Computed values

Task: estimate the optPBE-vdW result for the (100) surface plane of BaYb2NiO5 (space group Immm, No. 71) (film 3.7 angstroms in thickness) (remark: 4f moments left out).
Answer: net magnetic moment 0.22 μB/atom

Q: What does vdW-DF2 give for Hf substituting for Al (site 2 of 2) in CaAl2O4 (space group P21/m) (1 in 8) (remark: doubtful: it includes the strain energy of another functional's geometry)?
A: The substitution energy is 2.66 eV.

Task: estimate the r2SCAN+D3(BJ)-ATM result for the neutral O vacancy (next to 1 Pt and 2 Sn) in a sheet of SnPtO4 (supercell size: 36 atoms) (remark: doubtful).
Answer: electron affinity 5.33 eV

Task: estimate the r²SCAN result for a neutral Hf antisite on the Ni site (site 3 of 3) in YHf2Ni9 (space group C2/m, No. 12) (supercell size: 36 atoms).
Answer: density of states within about 0.4 eV of the Fermi level 0.791 states/eV per atom

Task: estimate the r2SCAN+SOC result for the (100) surface plane of V5Mo2 (space group C2/m, No. 12) (film 9.0 angstroms in thickness).
Answer: theoretical band gap 0.00 eV

Task: estimate the rev-vdW-DF2 result for the (110) surface plane of ordered Hf0.5Ti0.5Ag (space group P4mm, No. 99) (film 4.7 angstroms in thickness).
Answer: work function 4.22 eV

Task: estimate the r²SCAN result for a neutral F vacancy (1-fold site) in BaAg2TiF8 (space group P2/m) (36-atom cell).
Answer: net spin moment of the cell 1 μB and largest spin moment on one atom 0.444 μB

Task: estimate the LDA result for the (001) surface plane of Bi2Te2Se (space group P21/m, No. 11) (film 11.9 angstroms in thickness).
Answer: electron affinity 4.33 eV

Q: What does r²SCAN give for Sr3V2AsO7 (space group Cm, No. 8) (mid pair) (remark: doubtful: the reference from which the result counts may be unsound)?
A: The interaction energy of the pair (negative for attraction) is -0.721 eV.

Task: estimate the rVV10 result for vanadium incorporated on the Nb sublattice in NbWMoS6 (space group P3m1, No. 156) (1 in every 4 substituted).
Answer: density of states within about 0.4 eV of the Fermi level 0.229 states/eV per atom, spin polarisation near the Fermi level -7.19 %, net spin moment of the cell 1.995 μB and largest spin moment on one atom 0.952 μB

Task: estimate the PBEsol result for Mg2MnAu9 (space group P4/mmm).
Answer: spin polarisation near the Fermi level -20.94 % and largest spin moment on one atom 4.179 μB

Task: estimate the r²SCAN result for the neutral H interstitial in In6ReO12 (space group R-3, No. 148) (supercell size: 38 atoms).
Answer: net spin moment of the cell 3 μB